Q: What does AM05 give for B$_{5}$N$_{4}$Sb (space group I$\bar{4}$)?
A: The calculated smallest direct gap is 2.830 eV.

Q: What does GGA-PBEsol give for Ba$_{2}$MgS$_{3}$ (barium magnesium sulfide) (space group P$\bar{3}$m1)?
A: The static dielectric constant is 17.